Calculated properties

[RPBE//rev-vdW-DF2] reaction NH3* + O* → NH2* + OH* on the Ir(211) surface (remark: the barrier may be too low, as DFT didn't follow the whole path): E_a relative to separately adsorbed reactants = 0.75 eV
[RPBE//rev-vdW-DF2] reaction RuCl2(CO)3* + O* → RuCl2(CO)2* + CO2* on the Ru(0001) surface (remark: the saddle is only one stage's, and another may be higher; DFT didn't follow the whole path; further bonds break past the saddle): E_a relative to separately adsorbed reactants = 1.81 eV